Calculated properties

With PBEsol ΔSCF on r2SCAN+rVV10 geometries, we obtain for a surface Ta atom (bonded to H and 10 Ta, and to 2 B of the adsorbate; level with the adsorbate-free surface's top heavy atom; one of 2 alike) beside reacted B2H6 (split into 2 × BH2 (on Ta) and 2 × H (on Ta)) on bare Ta(110) (coverage 0.81 per nm²) (remark: its lab check passed, but had no case like this; other products may be lower) a core-level Ta 4f7/2 binding energy (from the Fermi level, calibrated to one measured line) of 21.89 eV and a core-level Ta 4f7/2 binding-energy shift (relative to the substrate's own line) of 0.32 eV. Calculations on a surface Ta atom (bonded to 3 N, and to Cl and Hf of the adsorbate; level with the adsorbate-free surface's top heavy atom; one of 2 alike) beside reacted HfCl4 (split into Cl2Hf (on Ta) and 2 × Cl (on Ta)) on bare θ-TaN(0001), ending in Ta (coverage 1.12 per nm²) with r2SCAN ΔSCF on r2SCAN+rVV10 geometries (remark: its lab check passed, but had no case like this; the surface is metastable, as it has a lower form; its calibration, in a metal, may not carry over; other products may be lower) yield a core-level Ta 4f7/2 binding energy (from the Fermi level, calibrated to one measured line) of 22.44 eV.